La5Ag4Al (110) (#123), 10.6 Å film / r2SCAN meta-GGA / mean distance to the closest neighbouring atom: 3.142 Å / film thickness (nucleus to nucleus): 8.293 Å / smallest interatomic separation: 3.107 Å
ReOF2 (C2/m), sheet, 1 layer / r²SCAN+rVV10 / mean distance to the closest neighbouring atom: 1.878 Å / vertical distance between the top and bottom atoms: 4.556 Å / lattice parameter along the a axis: 3.709 Å / b-axis length: 5.442 Å
K2VBr6 (111) (#225), 11.7 Å film / r2SCAN meta-GGA / mean distance to the closest neighbouring atom: 2.708 Å / film thickness (nucleus to nucleus): 8.893 Å / smallest interatomic separation: 2.461 Å
Ca3Ir2Zn3 (001) (#63), 7.4 Å film / r2SCAN meta-GGA / mean distance to the closest neighbouring atom: 2.649 Å / film thickness (nucleus to nucleus): 6.134 Å / smallest interatomic separation: 2.437 Å
La4RhPd (P4/mcc), (101) surface, 7.1 Å film / r2SCAN meta-GGA / mean distance to the closest neighbouring atom: 2.804 Å / film thickness (nucleus to nucleus): 5.772 Å / smallest interatomic separation: 2.490 Å
CaZnSn (P63mc), (10-10) surface, 12.0 Å film / r2SCAN meta-GGA / mean distance to the closest neighbouring atom: 2.839 Å / film thickness (nucleus to nucleus): 10.97 Å / smallest interatomic separation: 2.664 Å
MgGa2GeN4 (I-42m), (100) surface, 11.4 Å film / r2SCAN meta-GGA / mean distance to the closest neighbouring atom: 1.881 Å / film thickness (nucleus to nucleus): 11.27 Å / smallest interatomic separation: 1.792 Å
GaMoO4F (001) (#129), 8.0 Å film / r2SCAN meta-GGA / mean distance to the closest neighbouring atom: 1.792 Å / film thickness (nucleus to nucleus): 6.130 Å / smallest interatomic separation: 1.756 Å
KTlSe3 (110) (#36), 12.0 Å film / HSE06 hybrid DFT / mean distance to the closest neighbouring atom: 2.726 Å / film thickness (nucleus to nucleus): 11.17 Å / smallest interatomic separation: 2.349 Å
Ta3Ga2N (001) (#213), 3.5 Å film / r2SCAN meta-GGA / mean distance to the closest neighbouring atom: 2.282 Å / film thickness (nucleus to nucleus): 2.655 Å / smallest interatomic separation: 1.998 Å
KInO2 (P63/mmc), (11-20) surface, 8.3 Å film / HSE06 hybrid DFT / mean distance to the closest neighbouring atom: 2.225 Å / film thickness (nucleus to nucleus): 7.814 Å / smallest interatomic separation: 2.013 Å
La2Ir2Pt2P3 (100) (#119), 4.1 Å film / r2SCAN meta-GGA / mean distance to the closest neighbouring atom: 2.457 Å / film thickness (nucleus to nucleus): 3.280 Å / smallest interatomic separation: 2.304 Å
MgPbF6 (R-3), (11-20) surface, 10.6 Å film / r2SCAN meta-GGA / mean distance to the closest neighbouring atom: 1.992 Å / film thickness (nucleus to nucleus): 10.16 Å / smallest interatomic separation: 1.913 Å
RuCo3Ni3 (11-20) (#160), 5.0 Å film / DFT (PBEsol) / mean distance to the closest neighbouring atom: 2.357 Å / film thickness (nucleus to nucleus): 3.713 Å / smallest interatomic separation: 2.331 Å
YAg2Al2 (P4/nmm), (110) surface, 6.4 Å film / r2SCAN meta-GGA / mean distance to the closest neighbouring atom: 2.667 Å / film thickness (nucleus to nucleus): 4.413 Å / smallest interatomic separation: 2.488 Å
BaFeSi3 (I4mm), (100) surface, 10.6 Å film / DFT (PBEsol) / mean distance to the closest neighbouring atom: 2.492 Å / film thickness (nucleus to nucleus): 9.017 Å / smallest interatomic separation: 2.220 Å